According to G0W0@r2SCAN (with r2SCAN's spin-orbit coupling added), Pb2S2O7 (Pm, #6) has a computed least direct gap by G0W0 with spin-orbit coupling of 5.43 eV and a computed excess of the least direct gap over the band gap by G0W0 with spin-orbit coupling of 0.05 eV.